HSE06 run on quartz (SiO₂) (space group P3₂21, No. 154), sulfur atom occupying an oxygen lattice site paired with an aluminum atom occupying a silicon lattice site, charge 0, spin 1/2, about C1 symmetry, nucleus: S with 1 Si at 2.12 Å and 1 Al at 2.33 Å, part of the defect and with the most spin (remark: the isotropic part lacks core polarization) finished: smallest-magnitude principal value of the ³³S hyperfine tensor = -61.3 MHz, intermediate-magnitude principal value of the ³³S hyperfine tensor = -62.4 MHz, ³³S A-tensor eigenvalue with the largest absolute value = 186 MHz